compound	space group	case	theory	result
MoReS2Se2	-	sheet	PBEsol	lattice constant a 3.139 Å; lattice constant b 5.549 Å; mean distance to the nearest neighbour 2.420 Å; height between the outermost atoms 3.433 Å
LaYAl2O6	R32	-	PBEsol	lattice constant a 5.309 Å; lattice constant c 12.85 Å; density 5.998 g/cm³; mean distance to the nearest neighbour 1.983 Å